Crystal	Space group	Theory	Fermi-level density of states projected onto boron p orbitals [per eV per atom of any kind]
YRuB2	Pnma	DFT-r2SCAN	0.162